When Ca/Ta co-substituted Pca2₁ Hf0.5Zr0.5O2 (Ca on 3.12% of cation sites, Ta on 6.25% of cation sites) (cell and ions relaxed to zero stress, single Zr15Hf14Ta2CaO64 SQS cell) is calculated with DFT (PBEsol) (remark: not checked against measurements), the average ion-clamped dielectric constant ε_∞ is 5.36.